Simulation summary

Crystal & Space group & Case & measured & Functional & Remark & Result \\
\hline
Nb$_{6}$AsP$_{5}$ & C2, monoclinic & - & - & revPBE & - & calculated energy of the lowest unoccupied state relative to the highest occupied state 0.000 eV \\
IrTe$_{2}$ (iridium ditelluride) & P$\bar{3}$m1, trigonal & 2D sheet, layer count 1 & - & PBE+D3(BJ) & - & mean nearest-neighbor separation 2.662 Å; distance between the outermost atomic planes 2.968 Å; unit-cell parameter a 3.828 Å \\
W & Im-3m & (111) surface, 5.5 Å film & work function 4.47 eV (single crystal, (111) face, clean surface) & PBE & - & vacuum work function 4.19 eV \\
MnFe2Ni3 & Pmmm & (110) surface, 8.1 Å film & - & PBE & - & total magnetic moment per atom 1.78 μB/atom \\
Ta2VC3 & Immm & (001) surface, 18.3 Å film & - & LDA & - & vacuum work function 4.36 eV \\
ZrTi3O8 & Cmmm & (100) surface, 9.9 Å film & - & rigid-ion Morse (force field) & - & surface energy per unit area 1.82 J m-2 \\
γ-molybdenum monocarbide & - & (11$\bar{2}$0) surface plane, t$_{film}$ = 5.8 Å & MoC (phase not stated): work function 3.8 eV & PBE & - & vacuum work function 4.26 eV \\
NbHfS$_{4}$ & - & neutral Nb-on-Hf antisite defect (Nb$_{Hf}$) in a sheet, in-plane strain ε$_{xx}$ = ε$_{yy}$ = +1%, 36 atoms per cell & - & LDA & - & vacuum work function 5.74 eV \\
Sb$_{2}$Se$_{3}$ (diantimony triselenide) & - & 2D sheet & - & SCAN & - & ionization energy 5.33 eV \\
InGaAl3Sb5 & Cm & - & - & rev-vdW-DF2 & - & cell volume per atom 31.3 Å³ per atom \\
RhMnP$_{4}$ & P2/m, monoclinic & - & - & LDA & - & N(E) within ~0.2 eV of E$_{F}$ 0.319 states/eV per atom; largest local magnetic moment (spin contribution) 0.082 Bohr magnetons \\
LaSi$_{2}$NbO$_{8}$ & I$\bar{4}$m2, tetragonal & - & - & PBE & - & cell volume per atom 12.1 Å³ per atom \\
IrZr$_{2}$ & I4/mcm, tetragonal & (101) surface plane, t$_{film}$ = 6.4 Å & - & LDA & - & vacuum work function 3.59 eV \\
MnFe$_{2}$ & P$\bar{3}$m1, trigonal & - & - & PBEsol & not the ground state; doubtful & unit-cell parameter a 2.426 Å; c-axis length 5.966 Å \\
GeCo & Pm$\bar{3}$m, cubic & - & - & PET-OMat-S (machine-learned potential) & - & cell volume per atom 12.5 Å³ per atom \\
InAs (indium monoarsenide) & - & (110)-oriented film, approximately 11 Å thick, with Sb on the outermost As sites & - & PBE0@PBE & - & ionization energy 5.13 eV \\
Mo$_{3}$TaN$_{4}$ & P$\bar{3}$m1, trigonal & (10$\bar{1}$0) surface plane, t$_{film}$ = 9.9 Å & - & WC & - & N(E) within ~0.2 eV of E$_{F}$ 0.489 states/eV per atom \\
KCNS & Pbcm & O substituting for N, 1 in 8 & - & WC & - & calculated energy of the lowest unoccupied state relative to the highest occupied state 1.080 eV \\
PbHgS2 & R3m & - & - & r2SCAN & - & heat of formation -0.35 eV/atom \\
Ni$_{3}$Fe$_{3}$CoMn & P$\bar{4}$m2, tetragonal & - & - & MEAM (force field) & - & cell volume per atom 11.6 Å³ per atom \\
SnZnCa$_{2}$ & Amm2, orthorhombic & (010) surface plane, t$_{film}$ = 6.5 Å & - & LDA & - & vacuum work function 3.13 eV \\
CdBr2 & - & sheet & - & PBE & - & electron affinity 4.05 eV \\
chalcopyrite CuGaSe2 & I-42d & (110) surface, 6.0 Å film & - & PBE & - & ionization energy 5.33 eV \\
CsCl-type CoBe & - & (110) surface plane, t$_{film}$ = 9.2 Å & - & PBEsol & - & total magnetic moment per atom 0.26 μB/atom \\